First-principles data

compound; symmetry; system; theory; remark; formation energy relative to the most stable H site [eV]
Cu; Fm-3m; interstitial H next to a vacancy of Cu; GGA-PBEsol; not checked against measurements; 1.03